DFT results

DFT (PBEsol) gives the Σ7 (321) symmetric tilt boundary about [-111] in CsCl-type RuAl with sulfur in place of aluminum (1.0 solute atoms per nm²) (remark: not checked against measurements) a segregation energy from the same sort of site in bulk RuAl (negative if bound) at the most stable site of -0.90 eV.